Relaxed structures from a DFT study of Sn on Ga's site at the perfect screw dislocation in GaAs (F-43m)

They can include metastable forms and reference structures, such as a clean host or a free molecule. Learned potentials proposed many of the starting structures, and made any amorphous part.

The defect in the dipole's cell (As288Ga287Sn, charge -1), relaxed in r2SCAN:
576
Lattice="21.2493 -19.6576 2.0034 20.655 19.6576 -2.0062 0 0 16.0337" pbc="T T T"
Ga 30.1 10.237 -0.965
As 13.844 9.349 -0.759
As 27.774 9.463 -0.753
Ga 13.841 6.896 -0.684
As 25.467 6.175 -0.563
Ga 16.159 10.177 -0.6
Ga 23.125 10.26 -0.567
As 16.159 12.629 -0.565
Ga 25.429 13.564 -0.592
As 18.513 6.119 -0.509
Ga 20.823 6.962 -0.49
As 20.813 9.417 -0.531
As 23.117 12.718 -0.506
Ga 18.464 13.474 -0.472
Ga 18.542 3.668 -0.366
As 18.444 15.928 -0.325
Ga 20.739 16.785 -0.292
Ga 40.719 0.397 0.026
As 20.659 19.235 -0.026
Ga 33.769 0.217 0.085
Ga 5.787 0.488 0.113
As 25.702 -3.659 0.373
Ga 14.121 -2.954 0.379
Ga 28.017 -2.811 0.441
As 5.687 2.928 0.384
Ga 36.006 3.624 0.461
Ga 30.05 0.384 0.613
Ga 8.003 3.703 0.617
As 11.852 -3.88 0.694
As 8.01 6.168 0.727
As 30.416 -6.922 0.819
Ga 11.81 -6.295 0.776
As 33.738 2.69 0.776
Ga 31.261 6.974 0.956
As 10.339 9.407 0.97
As 31.287 9.428 0.995
As 9.458 -6.965 1.124
Ga 10.331 6.948 1.055
Ga 32.728 -6.12 1.187
As 32.713 -3.646 1.245
As 28.925 6.255 1.23
Ga 12.672 10.176 1.201
As 12.727 2.785 1.325
Ga 28.927 3.83 1.324
Ga 26.611 10.288 1.291
As 15.021 6.086 1.364
Ga 24.303 6.996 1.448
As 17.33 9.371 1.42
As 24.296 9.454 1.421
As 26.615 12.748 1.364
Ga 14.993 13.433 1.434
Ga 7.041 -2.763 1.529
Ga 15.033 3.631 1.513
As 21.991 6.153 1.522
Ga 17.336 6.918 1.471
Ga 19.641 10.213 1.474
As 19.632 12.668 1.524
Ga 21.938 13.514 1.523
As 4.741 -3.635 1.586
Ga 35.043 -2.949 1.602
As 26.646 2.898 1.592
As 10.71 -0.565 1.659
As 19.709 2.848 1.675
Ga 22.012 3.696 1.661
As 21.906 15.967 1.68
Ga 12.945 0.371 1.913
Ga 26.605 0.42 1.902
As 17.498 -0.454 2.016
As 35.001 -0.51 2.039
As 24.331 -0.399 1.984
Ga 2.279 0.441 2.007
Ga 19.792 0.4 1.958
As 6.957 -0.329 2.096
Ga 37.279 0.369 2.052
As 20.006 -16.808 2.3
Ga 22.308 -15.952 2.31
As 22.198 -3.692 2.28
Ga 17.571 -2.905 2.268
Ga 24.503 -2.84 2.312
As 22.285 -13.497 2.446
As 19.925 -6.986 2.439
Ga 22.236 -6.143 2.438
As 15.269 -3.751 2.401
As 37.192 2.816 2.412
Ga 4.533 3.735 2.407
Ga 17.636 -12.737 2.5
Ga 24.597 -12.656 2.515
As 17.624 -10.28 2.547
As 24.597 -10.199 2.542
Ga 19.938 -9.441 2.491
Ga 15.28 -6.204 2.539
As 15.319 -13.572 2.611
As 26.916 -6.897 2.594
As 29.269 -3.61 2.589
Ga 10.611 -2.91 2.614
Ga 26.912 -9.351 2.671
As 9.175 3.015 2.718
Ga 12.967 -9.473 2.769
As 12.969 -7.024 2.776
Ga 29.25 -6.078 2.766
Ga 32.458 3.674 2.819
As 32.474 6.131 2.872
Ga 9.074 0.612 3.067
Ga 29.95 0.646 3.082
As 11.525 6.107 3.128
Ga 30.105 10.26 3.053
As 33.929 -7.035 3.184
Ga 8.287 -6.094 3.192
Ga 11.524 3.642 3.224
Ga 31.584 -2.894 3.304
As 30.108 3.059 3.301
Ga 13.847 6.907 3.326
Ga 27.764 7.035 3.28
As 13.843 9.361 3.25
As 27.775 9.485 3.272
As 8.314 -3.624 3.364
Ga 16.161 10.176 3.409
Ga 23.122 10.253 3.442
As 16.161 12.627 3.446
Ga 25.426 13.553 3.411
As 18.506 6.108 3.501
As 25.459 6.189 3.45
Ga 20.818 6.954 3.518
As 20.81 9.41 3.478
As 23.115 12.709 3.501
Ga 18.466 13.474 3.538
As 36.241 -3.776 3.579
Ga 3.547 -2.83 3.65
As 16.217 2.81 3.581
Ga 18.53 3.653 3.646
Ga 25.474 3.731 3.574
Ga 38.533 -2.915 3.704
As 23.171 2.887 3.687
As 18.445 15.928 3.688
Ga 20.739 16.786 3.722
As 27.846 -0.335 3.932
As 38.493 -0.463 3.988
As 3.388 -0.391 3.993
As 20.94 -0.427 3.989
Ga 16.263 0.371 3.961
Ga 23.212 0.437 3.958
Ga 40.771 0.398 4.025
As 20.659 19.235 4.011
As 13.935 -0.481 4.066
Ga 5.653 0.443 4.075
Ga 33.901 0.354 4.107
As 23.48 -16.769 4.291
Ga 18.84 -15.996 4.344
As 18.733 -3.728 4.287
Ga 21.033 -2.876 4.253
As 31.655 -0.566 4.334
Ga 18.762 -6.18 4.437
As 25.692 -3.638 4.381
Ga 14.078 -2.924 4.387
Ga 28.002 -2.774 4.443
As 5.709 2.91 4.394
As 18.808 -13.539 4.483
As 25.763 -13.47 4.526
Ga 21.118 -12.694 4.461
As 21.108 -10.238 4.498
Ga 23.423 -9.396 4.53
As 16.453 -7.019 4.529
As 23.412 -6.94 4.468
Ga 35.99 3.631 4.474
Ga 16.46 -9.472 4.569
Ga 25.729 -6.095 4.553
Ga 14.148 -12.751 4.661
Ga 28.077 -12.648 4.694
As 14.147 -10.301 4.723
As 28.079 -10.198 4.697
As 11.744 -3.659 4.68
As 33.687 2.781 4.679
Ga 7.997 3.836 4.677
As 30.417 -6.965 4.833
Ga 11.758 -6.142 4.778
As 7.988 6.256 4.751
Ga 30.408 -9.418 4.923
Ga 31.27 6.958 4.937
As 10.342 9.408 4.981
As 31.285 9.417 5
As 9.449 -6.936 5.143
Ga 10.335 6.955 5.061
Ga 32.771 -6.292 5.178
As 32.809 -3.874 5.23
As 28.937 6.217 5.248
Ga 12.677 10.163 5.23
Ga 26.598 10.3 5.306
As 12.72 2.736 5.366
Ga 28.924 3.767 5.358
As 15.014 6.071 5.377
As 17.328 9.367 5.43
As 24.29 9.452 5.434
As 26.598 12.75 5.38
Ga 14.992 13.43 5.443
Ga 7.06 -2.805 5.505
Ga 15.029 3.608 5.535
As 21.984 6.155 5.534
Ga 17.331 6.91 5.483
Ga 24.294 6.995 5.462
Ga 19.641 10.211 5.483
As 19.636 12.667 5.533
Ga 21.945 13.517 5.531
As 4.747 -3.651 5.587
Ga 35.08 -2.967 5.589
As 26.626 2.926 5.591
Ga 9.038 0.561 5.673
As 19.705 2.848 5.685
Ga 22.008 3.701 5.672
As 21.917 15.972 5.688
Ga 19.772 0.399 5.943
Ga 26.666 0.475 5.879
As 17.491 -0.462 5.968
As 35.13 -0.52 5.983
As 6.831 -0.384 6.027
As 24.378 -0.382 5.984
Ga 37.374 0.363 6.039
Ga 12.85 0.331 6.13
Ga 2.289 0.439 6.059
As 20.017 -16.81 6.31
Ga 22.314 -15.958 6.318
As 22.2 -3.685 6.294
Ga 17.56 -2.909 6.266
Ga 24.503 -2.826 6.327
Ga 22.237 -6.139 6.45
As 15.261 -3.759 6.383
As 37.195 2.803 6.407
Ga 4.532 3.732 6.39
As 22.29 -13.503 6.454
Ga 17.632 -12.733 6.511
Ga 24.6 -12.66 6.525
As 24.59 -10.207 6.549
Ga 19.938 -9.438 6.503
As 19.925 -6.983 6.452
Ga 15.277 -6.212 6.535
As 15.318 -13.567 6.625
As 17.624 -10.277 6.56
As 26.901 -6.929 6.596
As 29.222 -3.66 6.569
Ga 12.959 -9.474 6.743
Ga 26.91 -9.384 6.673
As 12.959 -7.021 6.725
As 9.17 2.874 6.652
Ga 29.226 -6.116 6.765
Ga 10.61 -3.011 6.828
Ga 32.427 3.635 6.795
As 31.633 -0.593 6.91
As 32.457 6.105 6.867
Ga 31.569 -3.03 7.12
As 10.695 -0.586 7.082
As 11.508 6.105 7.135
Ga 30.102 10.245 7.058
As 33.932 -7.056 7.23
Ga 8.265 -6.099 7.216
Ga 11.48 3.644 7.202
As 30.097 2.914 7.295
Ga 13.841 6.893 7.338
Ga 27.758 7.044 7.267
As 13.843 9.345 7.268
As 27.769 9.486 7.274
As 8.272 -3.644 7.406
Ga 16.158 10.174 7.419
Ga 25.429 13.563 7.431
As 18.513 6.119 7.513
As 25.459 6.188 7.459
Ga 20.823 6.962 7.532
As 20.813 9.417 7.491
Ga 23.125 10.261 7.454
As 16.157 12.627 7.457
As 23.117 12.718 7.516
Ga 18.464 13.471 7.545
As 36.237 -3.779 7.592
As 16.241 2.815 7.6
Ga 25.478 3.73 7.604
Ga 38.527 -2.92 7.716
Ga 3.562 -2.824 7.655
As 23.171 2.888 7.696
Ga 18.54 3.668 7.657
As 18.443 15.924 7.696
Ga 20.738 16.782 7.727
As 27.733 -0.408 7.928
Ga 33.782 0.287 7.911
As 38.462 -0.473 8.027
As 3.491 -0.381 8.015
As 20.915 -0.422 7.992
Ga 16.427 0.38 7.97
Ga 23.205 0.435 7.95
Ga 40.736 0.395 8.049
As 20.657 19.231 8.001
As 14.185 -0.502 8.055
Ga 5.791 0.487 8.134
Ga 29.922 0.598 8.186
As 23.479 -16.768 8.306
Ga 18.837 -15.995 8.349
As 18.721 -3.722 8.295
Ga 21.024 -2.871 8.262
Ga 18.752 -6.176 8.446
As 25.684 -3.661 8.383
Ga 14.122 -2.952 8.398
As 5.689 2.926 8.404
As 18.808 -13.541 8.488
As 25.764 -13.472 8.538
Ga 21.118 -12.698 8.466
As 21.107 -10.244 8.505
Ga 23.42 -9.403 8.539
As 16.439 -7.015 8.539
As 23.407 -6.951 8.476
Ga 28.001 -2.829 8.469
Ga 35.965 3.597 8.462
Ga 16.446 -9.472 8.578
Ga 25.722 -6.113 8.56
As 33.659 2.719 8.634
Ga 8.004 3.702 8.636
Ga 14.126 -12.747 8.666
Ga 28.071 -12.63 8.738
As 14.124 -10.283 8.728
As 28.075 -10.185 8.723
As 11.853 -3.877 8.713
As 8.01 6.167 8.747
As 30.405 -6.962 8.837
Ga 11.811 -6.292 8.795
Ga 30.41 -9.415 8.934
Ga 31.281 6.957 8.934
As 10.336 9.407 8.993
As 31.29 9.417 9.008
As 9.459 -6.959 9.144
Ga 10.331 6.949 9.075
Ga 32.732 -6.204 9.171
As 32.741 -3.758 9.193
As 28.936 6.257 9.236
Ga 12.666 10.188 9.225
As 12.726 2.787 9.346
Ga 28.952 3.831 9.312
Ga 26.612 10.289 9.321
As 15.019 6.091 9.389
As 17.327 9.376 9.442
As 24.296 9.457 9.444
As 26.615 12.749 9.389
Ga 14.978 13.45 9.443
Ga 7.041 -2.762 9.55
Ga 15.031 3.635 9.536
As 21.991 6.154 9.545
Ga 17.334 6.921 9.492
Ga 24.302 7 9.472
Ga 19.638 10.216 9.494
As 19.627 12.67 9.546
Ga 21.934 13.515 9.543
As 4.742 -3.636 9.608
Ga 35.042 -2.954 9.578
As 26.662 2.899 9.587
As 10.711 -0.563 9.678
As 19.71 2.847 9.698
Ga 22.013 3.697 9.685
As 21.901 15.967 9.702
As 34.904 -0.522 9.946
Ga 12.945 0.373 9.933
Ga 26.614 0.424 9.916
As 17.5 -0.454 10.042
As 24.337 -0.398 9.992
Ga 37.212 0.342 10.029
Ga 2.278 0.439 10.03
Ga 19.794 0.4 9.992
As 6.959 -0.328 10.117
As 20.01 -16.812 10.318
Ga 22.31 -15.954 10.329
As 22.2 -3.692 10.297
Ga 17.571 -2.905 10.289
Ga 24.506 -2.838 10.336
As 15.269 -3.751 10.42
As 37.17 2.793 10.405
Ga 4.533 3.736 10.426
As 22.283 -13.501 10.464
Ga 17.622 -12.748 10.515
Ga 24.594 -12.661 10.533
Ga 19.933 -9.445 10.508
As 19.923 -6.99 10.456
Ga 22.234 -6.144 10.457
As 15.306 -13.591 10.616
As 17.619 -10.288 10.563
As 24.59 -10.206 10.559
As 26.904 -6.913 10.607
Ga 15.28 -6.205 10.557
As 29.258 -3.648 10.564
Ga 10.612 -2.908 10.633
Ga 26.903 -9.361 10.687
Ga 30.124 0.573 10.675
As 9.175 3.018 10.738
Ga 32.446 3.637 10.739
Ga 12.964 -9.475 10.782
As 12.969 -7.025 10.794
Ga 29.232 -6.096 10.774
As 32.478 6.103 10.863
Ga 31.588 -2.869 11.135
Ga 9.075 0.614 11.086
As 11.524 6.114 11.149
Ga 30.108 10.252 11.062
As 33.913 -7.022 11.216
Ga 8.287 -6.093 11.212
As 30.129 2.961 11.245
Ga 11.524 3.647 11.244
Ga 13.843 6.923 11.349
Ga 27.782 7.006 11.296
As 13.834 9.382 11.278
As 27.783 9.465 11.293
As 8.315 -3.623 11.384
Ga 16.154 10.192 11.427
Ga 25.424 13.554 11.431
As 18.506 6.11 11.519
As 25.469 6.183 11.466
Ga 20.817 6.956 11.537
As 20.809 9.412 11.496
Ga 23.121 10.254 11.462
As 16.145 12.645 11.463
As 23.114 12.71 11.52
As 36.213 -3.759 11.59
As 16.218 2.809 11.6
Ga 25.491 3.724 11.574
Ga 18.453 13.484 11.555
Ga 38.509 -2.914 11.714
Ga 3.543 -2.831 11.671
As 23.187 2.882 11.703
Ga 18.531 3.655 11.665
As 18.424 15.938 11.706
Ga 20.723 16.79 11.738
As 27.973 -0.307 11.85
As 38.437 -0.463 11.987
As 3.387 -0.392 12.014
As 20.97 -0.425 12.015
Ga 16.262 0.371 11.983
Ga 23.256 0.43 11.99
Ga 40.728 0.395 12.033
As 20.636 19.239 12.018
As 31.505 -0.695 12.115
As 13.934 -0.482 12.084
Ga 33.741 0.178 12.069
Ga 5.652 0.445 12.095
As 23.479 -16.77 12.311
As 18.74 -3.728 12.306
Ga 21.043 -2.874 12.274
Ga 18.822 -16.007 12.351
As 25.725 -3.626 12.388
Ga 14.078 -2.926 12.405
Ga 28.045 -2.738 12.427
As 5.71 2.913 12.413
As 18.799 -13.548 12.496
As 25.763 -13.469 12.543
Ga 21.111 -12.698 12.477
As 21.107 -10.24 12.514
Ga 23.423 -9.394 12.547
As 16.454 -7.022 12.546
As 23.419 -6.937 12.484
Ga 18.764 -6.181 12.454
Ga 36.001 3.612 12.478
Ga 16.458 -9.476 12.584
Ga 25.737 -6.083 12.568
As 33.713 2.681 12.552
Ga 14.144 -12.762 12.664
Ga 28.077 -12.642 12.712
As 14.146 -10.31 12.735
As 28.081 -10.191 12.714
As 11.745 -3.661 12.698
Ga 7.998 3.842 12.695
As 30.417 -6.942 12.847
Ga 11.759 -6.145 12.794
As 7.989 6.263 12.769
Ga 30.406 -9.395 12.941
Ga 31.27 6.945 12.914
As 10.34 9.427 12.999
As 31.286 9.406 13.009
Ga 10.335 6.97 13.08
As 9.451 -6.942 13.159
Ga 32.759 -6.206 13.204
As 32.758 -3.79 13.217
As 28.964 6.144 13.256
Ga 12.665 10.208 13.255
Ga 26.603 10.29 13.319
As 12.72 2.736 13.382
Ga 28.952 3.667 13.351
As 15.014 6.073 13.39
As 17.326 9.372 13.443
As 24.293 9.447 13.449
As 26.6 12.743 13.396
Ga 7.059 -2.805 13.522
Ga 15.028 3.61 13.55
As 21.989 6.153 13.549
Ga 17.329 6.915 13.497
Ga 24.3 6.988 13.476
Ga 19.638 10.216 13.498
As 19.632 12.673 13.546
Ga 14.98 13.453 13.467
Ga 21.941 13.52 13.547
As 4.746 -3.651 13.606
Ga 35.038 -2.947 13.607
As 26.636 2.909 13.597
Ga 9.038 0.562 13.691
As 19.713 2.847 13.7
Ga 22.018 3.698 13.684
As 21.912 15.976 13.701
Ga 26.809 0.461 13.858
As 17.5 -0.463 13.983
As 35.039 -0.511 14.021
As 6.832 -0.384 14.045
As 24.476 -0.379 14.004
Ga 37.294 0.337 14.044
Ga 19.784 0.397 13.959
Ga 12.847 0.331 14.146
Ga 2.273 0.441 14.071
As 20 -16.812 14.323
Ga 22.302 -15.959 14.332
As 22.221 -3.681 14.31
Ga 17.563 -2.91 14.281
Ga 24.533 -2.825 14.337
As 15.263 -3.761 14.399
As 37.181 2.791 14.426
Ga 4.529 3.736 14.405
As 22.288 -13.503 14.469
Ga 17.628 -12.74 14.526
Ga 24.6 -12.655 14.541
Ga 19.938 -9.438 14.52
As 19.931 -6.982 14.469
Ga 22.245 -6.136 14.466
As 15.312 -13.581 14.632
As 17.623 -10.281 14.576
As 24.597 -10.2 14.566
As 26.92 -6.905 14.611
Ga 15.278 -6.214 14.55
As 29.268 -3.593 14.578
Ga 26.917 -9.363 14.688
As 12.959 -7.026 14.741
As 9.17 2.875 14.668
Ga 12.961 -9.481 14.753
Ga 29.243 -6.052 14.774
Ga 10.608 -3.013 14.843
Sn 32.409 3.536 14.789
As 32.461 6.181 14.894
Ga 31.604 -2.818 15.145
As 10.693 -0.588 15.098
As 31.691 -0.393 15.13
As 11.509 6.107 15.148
Ga 8.266 -6.104 15.23
Ga 11.48 3.646 15.217
As 33.911 -7 15.262
Ga 27.773 7.013 15.267
As 8.271 -3.647 15.422
As 29.97 2.73 15.393
As 36.212 -3.757 15.616
As 16.242 2.813 15.611
Ga 25.489 3.716 15.616
Ga 38.506 -2.91 15.74
Ga 3.558 -2.821 15.669
As 23.179 2.883 15.709
Ga 23.244 0.429 15.948
As 38.438 -0.46 16.036
As 3.485 -0.378 16.024
As 20.941 -0.42 16
As 27.818 -0.39 16.011
Ga 16.426 0.378 15.98
As 14.184 -0.505 16.068
As 23.473 -16.765 16.32
As 18.727 -3.72 16.31
Ga 21.033 -2.869 16.273
Ga 18.823 -16 16.365
As 18.806 -13.543 16.505
Ga 21.116 -12.698 16.482
As 21.109 -10.243 16.521
As 23.414 -6.948 16.493
Ga 18.756 -6.174 16.461
As 25.767 -13.466 16.554
Ga 16.453 -9.468 16.594
Ga 23.423 -9.4 16.555
As 16.442 -7.012 16.555
Ga 25.731 -6.108 16.574
Ga 14.164 -12.738 16.681
As 14.128 -10.277 16.744
As 28.082 -10.17 16.739
Ga 28.074 -12.619 16.754
Ga 30.414 -9.385 16.951
